Calculated properties

InAl2N3 [Imm2] was studied in PBEsol (remark: without LO-TO splitting), where its highest Γ-point phonon frequency equals 714 1/cm. IrFe4 [I4/m] (uniaxial strain ε = +3% along [110]) was studied in r2SCAN (remark: without LO-TO splitting), where its highest Γ-point phonon frequency equals 300 1/cm. LaTiTaO6 [P-31c] was studied in r2SCAN (remark: without LO-TO splitting), where its highest Γ-point phonon frequency equals 756 1/cm. Within r2SCAN, α-FeBiO3 (remark: without LO-TO splitting) is found to have a highest Γ-point phonon frequency of 630 1/cm. Experimentally, it has a highest zone-centre phonon of 598.84 cm⁻¹ (R3c, E mode, highest Raman-active mode). Within HISS, MnSiO3 [R-3] (-0.8% (0001) biaxial strain) (remark: without LO-TO splitting) is found to have a highest Γ-point phonon frequency of 839 1/cm. HfNi5 [F-43m] was studied in PBEsol (remark: without LO-TO splitting), where its highest Γ-point phonon frequency equals 424 1/cm. uzonite (As4S5) was studied in MACE-MPA-0+D3(BJ) (machine-learned potential) (remark: without LO-TO splitting), where its highest Γ-point phonon frequency equals 363 1/cm. Within r2SCAN, HfSr2O4 [Pbam] (remark: without LO-TO splitting) is found to have a highest Γ-point phonon frequency of 643 1/cm. Within PET-OMat-S (machine-learned potential), ScIrGa2 [Cmcm] (+3% uniaxial strain along [010], other dimensions held) (remark: without LO-TO splitting) is found to have a highest Γ-point phonon frequency of 216 1/cm. Mg3AlGaSe6 [R3m] was studied in rVV10 (remark: without LO-TO splitting), where its highest Γ-point phonon frequency equals 344 1/cm. Within PBEsol, ZrBi2ZnO6 [R3] (remark: without LO-TO splitting) is found to have a highest Γ-point phonon frequency of 654 1/cm. Within rVV10, Sn2TeSe6 [C2/m] (remark: without LO-TO splitting) is found to have a highest Γ-point phonon frequency of 221 1/cm.